DFT results

At the BEEF-vdW level, a lithium-on-gold substitution (Li$_\text{Au}$) (next to 2 Ni and 6 Sn) in Ni$_2$Au$_3$CuSn$_6$ (P-31m) (1 out of 9) shows a mean density of states in a window of roughly ±0.4 eV centred on E$_F$ of 0.447 states/eV per atom.
At the DFT-PBEsol level, a neutral interstitial oxygen atom (O$_\text{i}$) in Hf$_3$CrAl$_2$C$_2$ (P3m1) (32-atom host supercell) shows a mean density of states in a window of roughly ±0.4 eV centred on E$_F$ of 0.437 states/eV per atom, a degree of spin polarisation around E$_F$ of 3.90 %, a total spin moment per cell of 4.103 μB and a largest local magnetic moment (spin contribution) of 1.122 μB.
According to DFT-PBEsol, an indium-on-antimony substitution (In$_\text{Sb}$) in Sc$_6$Sb$_2$P (P-62m) (x_In = 8.33%) has a mean density of states in a window of roughly ±0.4 eV centred on E$_F$ of 1.214 states/eV per atom.
According to DFT (LDA), IrNi$_2$Ge$_2$Si (P4mm) has a mean density of states in a window of roughly ±0.4 eV centred on E$_F$ of 0.532 states/eV per atom.
At the DFT (LDA) level, Ga$_6$Al$_2$N$_5$As$_3$ (P1) shows a mean density of states in a window of roughly ±0.4 eV centred on E$_F$ of 0.060 states/eV per atom.
At the optB88-vdW level, a neutral Li vacancy in LiZr3 (I4/mmm) (32-atom cell) shows a mean density of states in a window of roughly ±0.4 eV centred on E$_F$ of 1.087 states/eV per atom.
At the DFT-HSE06 level, CaMg$_{14}$Zr (P4/mmm) shows a mean density of states in a window of roughly ±0.4 eV centred on E$_F$ of 0.480 states/eV per atom.
According to r2SCAN+rVV10+SOC, a neutral vacancy on the nitrogen sublattice (V$_\text{N}$) (site 3 of 3) in Hf$_5$TiC$_3$N$_3$ (P3m1) (36-atom host supercell) has a mean density of states in a window of roughly ±0.4 eV centred on E$_F$ of 0.250 states/eV per atom.
At the v2-sregTM level, CaAuIn (Pnma) shows a mean density of states in a window of roughly ±0.4 eV centred on E$_F$ of 0.452 states/eV per atom.
According to WC, LaC8 (P6/mmm) has a mean density of states in a window of roughly ±0.4 eV centred on E$_F$ of 0.196 states/eV per atom.
According to DFT-HSE06, Mg$_{14}$InSn (P4/mmm) has a mean density of states in a window of roughly ±0.4 eV centred on E$_F$ of 0.358 states/eV per atom.
At the DFT-HSE06 level, a zinc-on-aluminum substitution (Zn$_\text{Al}$) in Pd$_3$Al (P4/mbm) (1 out of 8) shows a mean density of states in a window of roughly ±0.4 eV centred on E$_F$ of 0.359 states/eV per atom.
According to AM05, MgZrSc$_5$Sn (Amm2) has a mean density of states in a window of roughly ±0.4 eV centred on E$_F$ of 1.386 states/eV per atom.
According to MS-PBEl, Ca2Al7Ga (C222) has a mean density of states in a window of roughly ±0.4 eV centred on E$_F$ of 0.300 states/eV per atom.
At the r2SCAN+D3(BJ) level, Hf$_2$Zr$_2$TaSe$_{10}$ (P-3m1) shows a mean density of states in a window of roughly ±0.4 eV centred on E$_F$ of 0.214 states/eV per atom.
According to DFT-HSE06, a neutral vacancy on the vanadium sublattice (v$_\text{V}$) in TaVB$_3$ (Cmcm) (50-atom host supercell) has a mean density of states in a window of roughly ±0.4 eV centred on E$_F$ of 0.226 states/eV per atom.
According to r2SCAN+SOC, Sr$_4$PtPd$_5$P$_6$ (Immm) has a mean density of states in a window of roughly ±0.4 eV centred on E$_F$ of 0.339 states/eV per atom.
At the DFT (LDA) level, Au substituting for Ag in Hf2AgS4 (Fd-3m) (25% Au) shows a mean density of states in a window of roughly ±0.4 eV centred on E$_F$ of 0.375 states/eV per atom.
According to DFT-PBEsol, YPt$_4$Ga$_2$Al (R-3m) has a mean density of states in a window of roughly ±0.4 eV centred on E$_F$ of 0.290 states/eV per atom.
According to r2SCAN+SOC, Sb substituting for Mo in WMoO4 (C2/m) (1 in 6) has a mean density of states in a window of roughly ±0.4 eV centred on E$_F$ of 0.297 states/eV per atom.
According to vdW-DF2, a zinc-on-iron substitution (Zn$_\text{Fe}$) in FeN$_2$ (Pnnm) (1 out of 8) has a mean density of states in a window of roughly ±0.4 eV centred on E$_F$ of 0.945 states/eV per atom.
At the DFT-HSE06 level, a germanium-on-antimony substitution (Ge$_\text{Sb}$) (site 4 of 4) in In$_5$GaAs$_2$Sb$_4$ (Pm) (1 out of 8) shows a mean density of states in a window of roughly ±0.4 eV centred on E$_F$ of 0.390 states/eV per atom.
According to DFT (LDA), Nb$_4$N$_5$ (I4/m) has a mean density of states in a window of roughly ±0.4 eV centred on E$_F$ of 0.249 states/eV per atom.
According to DFT-r2SCAN, a molybdenum-on-zirconium substitution (Mo$_\text{Zr}$) in ZrNi$_3$Si$_2$ (P6/mmm) (1 out of 6) has a mean density of states in a window of roughly ±0.4 eV centred on E$_F$ of 0.552 states/eV per atom, a degree of spin polarisation around E$_F$ of -8.37 %, a total spin moment per cell of 7.418 μB and a largest local magnetic moment (spin contribution) of 0.385 μB.
According to r2SCAN+SOC, a boron-on-nitrogen substitution (B$_\text{N}$) in Hf$_3$Zn$_3$N (Fd-3m) (1 out of 4) has a mean density of states in a window of roughly ±0.4 eV centred on E$_F$ of 0.520 states/eV per atom.
At the DFT-r2SCAN level, Mg$_3$Au (P6$_3$cm) shows a mean density of states in a window of roughly ±0.4 eV centred on E$_F$ of 0.295 states/eV per atom.
At the DFT (LDA) level, a nickel-on-copper substitution (Ni$_\text{Cu}$) in Cu$_2$In$_2$Sb (C2/m) (1 out of 12) shows a mean density of states in a window of roughly ±0.4 eV centred on E$_F$ of 0.391 states/eV per atom.
At the DFT-PBEsol level, Ba$_2$ZnAl$_7$ (P-4m2) shows a mean density of states in a window of roughly ±0.4 eV centred on E$_F$ of 0.301 states/eV per atom.
At the DFT-HSE06 level, a neutral interstitial oxygen atom (O$_\text{i}$) in Ta$_4$Nb$_4$CN$_3$ (P3m1) (48-atom host supercell) shows a mean density of states in a window of roughly ±0.4 eV centred on E$_F$ of 0.335 states/eV per atom.
At the DFT-r2SCAN level, a palladium-on-nickel substitution (Pd$_\text{Ni}$) in YNi$_4$Zn$_8$ (C2/m) (1 out of 8) shows a mean density of states in a window of roughly ±0.4 eV centred on E$_F$ of 0.482 states/eV per atom.
At the MGGAC level, MgIrP (Pnma) shows a mean density of states in a window of roughly ±0.4 eV centred on E$_F$ of 0.307 states/eV per atom.
At the HISS level, F substituting for B (site 2 of 6) in Na3B20 (P2/m) (1 in 40) shows a mean density of states in a window of roughly ±0.4 eV centred on E$_F$ of 0.063 states/eV per atom.